Computed values

Ru3Zr2Si in P-3m1 by DFT-LDA → alloy formation enthalpy from the Pm-3m parent compounds RuSi and RuZr -27.79 meV per atom